compound & space group & case & method & remark & result \\
\hline
MgSc2Si2 & P4/mbm & - & LAK & - & E$_{f}$ -0.6 eV atom⁻¹ \\
Ba$_{5}$Sb$_{4}$ & #64 & (001) surface plane, 18.0 Å film & DFT (r2SCAN) & - & electron affinity (EA) 1.7 eV \\
HfTiCu3 & P4/nmm & - & DFT (r2SCAN) & - & a-axis lattice constant 3.189 Å; c 14.32 Å; ρ 9.514 g/cm³; average nearest-neighbor distance ⟨d$_{NN}$⟩ 2.610 Å; shortest interatomic distance d$_{min}$ 2.545 Å \\
Mg$_{3}$Y$_{3}$Ir$_{2}$Au & #189 & (10-10) surface plane, 12.7 Å film & hybrid DFT (HSE06) & - & E$_{vac}$ − E$_{F}$ 2.9 eV \\
RhPdNiAl & #216 & neutral palladium-on-aluminum antisite defect, 32-atom cell & DFT (r2SCAN) & - & mean radial displacement of the defect's first coordination shell (positive outward) 0.081 Å; greatest distance moved by any host atom 0.083 Å \\
BaO$_{3}$ & #41 & (010) surface plane, 14.3 Å film & DFT-LDA & - & electron affinity (EA) 2.3 eV \\
Sr$_{4}$Au$_{3}$Bi & #139 & - & DFT (PBEsol) & - & near-Fermi-level density of states (DOS, window half-width ≈ 0.4 eV) 0.486 states/eV per atom \\
WMoSe$_{2}$Te$_{2}$ & #8 & isolated sheet, 1 layer & r2SCAN-L & - & ionisation energy 5.0 eV \\
CaRh$_{2}$Al$_{2}$ & #127 & - & PET-MAD-S 1.6 (machine-learned potential) & - & modulus of rigidity (Hill average) 50.24 GPa; Hill-averaged Young's modulus 133.0 GPa; c$_{11}$ 215.2 GPa; c$_{12}$ 105.2 GPa; c$_{13}$ 61.22 GPa; c$_{33}$ 244.2 GPa \\
ZnAl$_{2}$Te$_{4}$ & #111 & nickel atom occupying an aluminum lattice site, 1 in 8 & DFT (PBEsol) & doubtful: the moment doesn't fit the electron count, so bands are partly filled on this k-mesh & total spin moment per cell 1.897 μB; largest on-site spin moment 0.843 μB \\
Mg$_{3}$Hf$_{2}$TaN$_{6}$ & #12 & (100) surface plane, 6.6 Å film & r2SCAN+SOC & - & E$_{vac}$ − E$_{F}$ 2.1 eV \\
Sc3IrO & R-3c & - & SevenNet-0 (machine-learned potential) & - & modulus of rigidity (Hill average) 59.39 GPa; Hill-averaged Young's modulus 149.8 GPa; c$_{11}$ 158.8 GPa; c$_{12}$ 50.16 GPa; c$_{13}$ 83.32 GPa; c$_{33}$ 220.2 GPa \\
InAl$_{5}$As$_{6}$ & #146 & - & TPSS & - & computed widest band gap in the vicinity of the Fermi level 1.683 eV; computed E$_{LUMO}$ − E$_{HOMO}$ 1.683 eV \\
ZrCo2Zn & P4/mmm & - & DFT-LDA & - & near-Fermi-level density of states (DOS, window half-width ≈ 0.4 eV) 0.354 states/eV per atom \\
AgZn$_{4}$ & #71 & (001) surface plane, 6.8 Å film & DFT (PBEsol) & - & near-Fermi-level density of states (DOS, window half-width ≈ 0.2 eV) 0.342 states/eV per atom \\
RhCo$_{2}$Pt & #119 & (100) surface plane, 3.7 Å film & DFT (r2SCAN) & - & average nearest-neighbor distance ⟨d$_{NN}$⟩ 2.468 Å; extent of the slab's atomic coordinates along the surface normal 1.939 Å; shortest interatomic distance d$_{min}$ 2.425 Å \\
YAg$_{8}$ & #139 & (110) surface plane, 6.2 Å film & hybrid DFT (HSE06) & - & E$_{vac}$ − E$_{F}$ 4.2 eV \\
MnFe$_{3}$Co$_{3}$ & #160 & (11-20) surface plane, 3.7 Å film & DFT (PBEsol) & doubtful & magnetic moment per atom 2.0 μB/atom \\
Zr$_{3}$PtNi$_{2}$Zn$_{3}$ & #157 & - & HISS & - & near-Fermi-level density of states (DOS, window half-width ≈ 0.4 eV) 0.516 states/eV per atom \\
Hf$_{3}$Ti$_{2}$In$_{3}$ & #193 & - & PET-MAD-S 1.6 (machine-learned potential) & - & modulus of rigidity (Hill average) 37.33 GPa; Hill-averaged Young's modulus 99.80 GPa; c$_{11}$ 165.2 GPa; c$_{12}$ 101.8 GPa; c$_{13}$ 60.71 GPa; c$_{33}$ 150.3 GPa \\
body-centered cubic V & - & substitutional magnesium atom, 1 in 32 & DFT (r2SCAN) & - & substitution energy E$_{sub}$ 1.4 eV \\
TaCuGa$_{2}$ & #123 & mercury atom occupying a gallium lattice site, 1 in 16 & optPBE-vdW & - & near-Fermi-level density of states (DOS, window half-width ≈ 0.4 eV) 0.247 states/eV per atom \\
HfZr$_{3}$Ni$_{4}$Ge$_{4}$ & #6 & - & DFT (r2SCAN) & - & computed electronic band gap 0.0 eV \\
Au8In & C2/m & (100) surface, 4.3 Å film & HSE12s & doubtful & E$_{vac}$ − E$_{F}$ 4.9 eV \\
Ag3InSn2 & Cmcm & - & DFT-LDA & doubtful: it includes the strain energy of another functional's geometry & E$_{f}$ 0.0 eV atom⁻¹ \\
SrCo$_{6}$S$_{8}$ & #148 & neutral sulfur vacancy defect (4-fold site), 30-atom cell, from the pure elements & hybrid DFT (HSE06) & doubtful: it includes the strain energy of another functional's geometry & defect formation energy 2.8 eV \\
KLiNb$_{2}$O$_{6}$ & #146 & - & hybrid DFT (HSE06) & doubtful & computed electronic band gap 4.1 eV \\
MgSe$_{2}$ & #58 & - & EV93 & - & computed widest band gap in the vicinity of the Fermi level 1.500 eV; computed E$_{LUMO}$ − E$_{HOMO}$ 1.500 eV \\
Mo$_{3}$MnAl$_{2}$C$_{2}$ & #8 & - & PBEsol+DMFT & - & maximum long-time d-shell magnetic moment in the paramagnetic phase 1.758 μB; max. instantaneous d moment 2.498 μB \\
Sc$_{3}$NiAu$_{2}$ & #164 & - & DFT (r2SCAN) & - & E$_{f}$ -0.7 eV atom⁻¹ \\
Y$_{6}$Al$_{2}$N & #225 & (111) surface plane, 11.0 Å film & DFT (r2SCAN) & - & average nearest-neighbor distance ⟨d$_{NN}$⟩ 2.573 Å; extent of the slab's atomic coordinates along the surface normal 8.464 Å; shortest interatomic distance d$_{min}$ 2.333 Å \\
K$_{2}$MgSnTe$_{4}$ & #121 & (100) surface plane, 12.8 Å film & hybrid DFT (HSE06) & - & computed E$_{g}$ (direct) 2.078 eV \\